According to HSE, substitutional nitrogen on the selenium site (N_Se) in HgGa4As4Se (#160) has an E(0/-) - E_VBM of 0.02 eV and an E_CBM - E(0/-) of 0.96 eV. According to r2SCAN with HSE06 band edges, substitutional fluorine on the oxygen site (F_O) in CsLiSO4 (#62) (Wyckoff site 4c, atomic coordinates 0.04, 0.25, 0.58) (remark: The perfect crystal gains by a distortion that a defect or a carrier set off in another calculation, so it is probably unstable at 0 K, and these numbers are for the undistorted form) has an E(0/-) - E_VBM of 3.74 eV and an E_CBM - E(0/-) of 3.39 eV.